DFT results

When the ligand transfer F* + SiCl4 → Cl* + SiFCl3, which hands Cl to a top Hf atom (originally bonded to 6 F) on (100) facet of HfF₄ (simulation cell with a 1.52 nm² cross-section parallel to the surface) is calculated with HSE06-D3(BJ)//r²SCAN+rVV10 (remark: r2SCAN+rVV10 missed its lab check on barriers), the E(TS) − E(adsorbed state) is 0.83 eV, the E_TS relative to the separated reactants is 0.27 eV, the E_a,rev (from the adsorbed products) is 0.91 eV and the E_a,overall (largest rise from any state to a later one, incl. desorption) is 0.83 eV.